First-principles data

LaYSc2O6 (P4/mmm) | DFT (PBEsol) | conduction-band effective mass 0.60 mₑ
In₂O₃ (Pbcn), -2.4% uniaxial strain parallel to [001] | DFT (PBEsol) | conduction-band effective mass 0.14 mₑ [observed: unstrained In2O3 (Ia-3): electron mass = 0.3 m_e (density-of-states)]
TaLi₅O₅ (C2/m) | DFT-LDA (remark: doubtful) | conduction-band effective mass 0.87 mₑ
ZrHfPb₂O₆ (R3m), at 3 GPa | DFT (PBE) | conduction-band effective mass 0.35 mₑ
NbTaNa₂O₆ (R3), +0.75% equibiaxial strain in (0001) | AM05 (remark: doubtful: the k-points may have missed a band edge, or a crossing of bands) | conduction-band effective mass 2.89 mₑ
Pb3HfZr2O9 (Cmmm) | DFT (PBEsol) (remark: doubtful) | conduction-band effective mass 0.29 mₑ
Al₂YScO₆ (P3̄m1), at 10 GPa | DFT (PBEsol) | conduction-band effective mass 0.43 mₑ
Ba2TiSnO6 (P4/mmm), -1.2% uniaxial strain along [001] | SCAN | conduction-band effective mass 0.39 mₑ
Ba₄P₂FCl (C2/m) | PBE+D4 (remark: doubtful) | conduction-band effective mass 0.50 mₑ
Ge2SiN4 (Pm), -1% uniaxial strain along [010] | DFT-LDA | conduction-band effective mass 0.36 mₑ
SnTiSr₂O₆ (I4/m), +1.2% equibiaxial strain in (001) | optB88-vdW | conduction-band effective mass 0.51 mₑ
SiO₂ (Ima2), +1% equibiaxial strain in (001) | DFT (PBEsol) | conduction-band effective mass 0.60 mₑ [observed: SiO2 (amorphous): electron mass = 0.5 m_e (film, tunnelling effective mass, thermally grown thin oxide, Fowler-Nordheim tunnelling)]
ZrTiO4 (I-4m2), +2% biaxial strain in the (001) plane | DFT-LDA | conduction-band effective mass 0.67 mₑ
GaIn₂BiO₆ (R3) | DFT (PBEsol) | conduction-band effective mass 0.53 mₑ
Ge₃Si₃N₈ (P6̄) | GLLB-SC | conduction-band effective mass 0.35 mₑ
β-Pb₃P₂O₈ (R3̄m), +1% equibiaxial strain in (112̄0) | DFT-LDA | conduction-band effective mass 0.52 mₑ